Calculated properties

At the PBEsol on HSE06 geometries level, Zr_Y-Al_Y in cubic yttria (space group Ia-3) (charge 0, spin 1/2, on the Y site with 6 O at a mean 2.28 Å and the Y site with 6 O at a mean 2.28 Å, about C1 symmetry, nucleus: Y with 6 O at 2.24 to 2.39 Å, 3.84 Å from the atom with the most spin) (remark: hardly checked against measurements for such a metal; the orbital term is left out, and may be large; the isotropic part lacks core polarization) shows a ⁸⁹Y isotropic hyperfine coupling constant of -19.6 MHz and an A_dip(⁸⁹Y) (A∥ = A_iso + 2A_dip) of -2.01 MHz. At the HSE level, the Y_Zr defect in monoclinic zirconium dioxide (charge +1, spin 1, about C1 symmetry, nucleus: Y with 7 O at 2.17 to 2.37 Å, part of the defect, 2.37 Å from the atom with the most spin) (remark: a lower, rearranged state exists; the isotropic part lacks core polarization) shows a ⁸⁹Y isotropic hyperfine coupling constant of 2.57 MHz and an A_dip(⁸⁹Y) (A∥ = A_iso + 2A_dip) of -0.21 MHz. At the HSE level, Y on Al's site next to a vacancy of Al in wurtzite AlN (space group P63mc) (charge 0, spin 3/2, about Cs symmetry, nucleus: Y with 5 N at 2.15 to 2.61 Å, part of the defect, 4.28 Å from the atom with the most spin) (remark: the isotropic part lacks core polarization) shows a ⁸⁹Y isotropic hyperfine coupling constant of 1.94 MHz and an A_dip(⁸⁹Y) (A∥ = A_iso + 2A_dip) of -0.58 MHz. At the r2SCAN on HSE06 geometries level, H_i-Y_Zr in ordered Hf0.5Zr0.5O2 (space group Pc) (polar orthorhombic phase, Hf and Zr in alternate (001) planes, charge +1, spin 1/2, about C1 symmetry, nucleus: Y with 8 O at 2.14 to 3.02 Å and 1 H at 2.74 Å, part of the defect, 2.4 Å from the atom with the most spin) (remark: a lower, rearranged state exists; the isotropic part lacks core polarization) shows a ⁸⁹Y isotropic hyperfine coupling constant of 1.11 MHz and an A_dip(⁸⁹Y) (A∥ = A_iso + 2A_dip) of -0.56 MHz. At the DD-PBE0 on HSE06 geometries level, Y_Hf-W_Hf in monoclinic hafnia (space group P21/c) (charge 0, spin 1/2, about C1 symmetry, nucleus: Y with 7 O at 2.16 to 2.35 Å, part of the defect, 3.31 Å from the atom with the most spin) (remark: hardly checked against measurements for such a metal; the isotropic part lacks core polarization) shows a ⁸⁹Y isotropic hyperfine coupling constant of -4.12 MHz and an A_dip(⁸⁹Y) (A∥ = A_iso + 2A_dip) of -0.34 MHz. According to r2SCAN on HSE06 geometries, H_i-Y_Hf in zircon-type hafnium orthosilicate (charge +1, spin 1/2, about C1 symmetry, nucleus: Y with 8 O at 2.14 to 2.63 Å and 1 H at 2.62 Å, part of the defect, 2.63 Å from the atom with the most spin) (remark: the isotropic part lacks core polarization) has a ⁸⁹Y isotropic hyperfine coupling constant of 2.62 MHz and an A_dip(⁸⁹Y) (A∥ = A_iso + 2A_dip) of -1.03 MHz. At the DD-PBE0 on HSE06 geometries level, Y_Al-Cl_O in alpha-aluminum oxide (space group R-3c) (charge +2, spin 1/2, about C1 symmetry, nucleus: Y with 9 O at 2.07 to 3.01 Å and 1 Cl at 2.55 Å, part of the defect, 4.1 Å from the atom with the most spin) (remark: the isotropic part lacks core polarization) shows a ⁸⁹Y isotropic hyperfine coupling constant of -9.10 MHz and an A_dip(⁸⁹Y) (A∥ = A_iso + 2A_dip) of -2.59 MHz. At the r2SCAN on HSE06 geometries level, the Y_Ti defect in rutile titania (space group P42/mnm) (charge 0, spin 1/2, about C1 symmetry, nucleus: Y with 6 O at 2.15 to 2.20 Å, part of the defect, 3.52 Å from the atom with the most spin) (remark: the isotropic part lacks core polarization) shows a ⁸⁹Y isotropic hyperfine coupling constant of 0.39 MHz and an A_dip(⁸⁹Y) (A∥ = A_iso + 2A_dip) of -0.05 MHz.